First-principles data

With SevenNet-0 (machine-learned potential), we obtain for HfNbFe4 (F-43m) a cell volume per atom of 13.8 Å3/atom.

Calculations on Al4As3Sb (P3m1) with PET-OMat-S (machine-learned potential) yield a stiffness matrix element C44 of 29.57 GPa, a Voigt-Reuss-Hill Poisson ratio ν_VRH of 0.259, an empirically predicted hardness H_V of 5.193 GPa, a longitudinal wave velocity of the polycrystalline aggregate of 5.309 km s⁻¹, a polycrystalline transverse sound velocity of 3.027 km s⁻¹ and a Debye temperature Θ_D from the average sound velocity of 341.9 K.